Calculated properties

[r²SCAN+rVV10] amorphous ZnSnO3, reaction Zn-O + HF → Zn-F + H-O of one molecule with one Zn-O bond, at one 2.07 Å bond picked for a low transition state, with the attacked Zn bonded to 4 O, and the leaving O to 3 Zn and 1 Sn at angles of 97°, 111° and 125° to the bond, in the product (remark: a learned potential made the glass; other bonds change too; the molecule falls apart with no barrier): Zn···O separation of the attacked centre and the leaving atom = 3.86 angstrom, Zn···F separation of the attacked centre and the guest molecule's F = 2.25 angstrom, separation between the incoming molecule's F and the transferred H = 1.39 angstrom, r(leaving O···transferred H) = 1.03 angstrom